First-principles data

formula; space group; case; theory; formation energy [eV per atom]; lab value
BrFeN70W4; P1; -; r²SCAN+rVV10; 0.52; -
CsAlAs2Se5; P1; -; r2SCAN meta-GGA; -0.69; -
Rb2UO2Cl4·2H2O; P-1; -; r²SCAN+rVV10; -1.96; -
Cl8In2Mn3; C2/m; -; r²SCAN+rVV10; -1.44; -
O4PbRb2Ti; R3m; -; r2SCAN meta-GGA; -2.25; -
Al23Co21Cu6Si4; P-43m; -; r2SCAN meta-GGA; -0.43; -
Ba2CeO4; Pbam; -; r2SCAN meta-GGA; -3.25; -
Pd5InAl2; Pbam; -; r²SCAN+rVV10; -0.70; -
As7ISr2; P21/m; -; r2SCAN meta-GGA; -0.71; -
Ba2Zn7(AsO4)6; P-3; -; r2SCAN meta-GGA; -1.70; -
Ag8Na2O20Rb5V5; I-4; -; r²SCAN+rVV10; -1.81; -
Nd2O3; Pnma; no spin; r2SCAN meta-GGA; -3.56; Nd2O3 (hexagonal, P-3m1): formation enthalpy = -432.1 kcal/mol (298 K)